Computed values

At the DFT-HSE06 level, RbTlS2 [#187] shows a formation energy per atom of -0.64 eV atom⁻¹.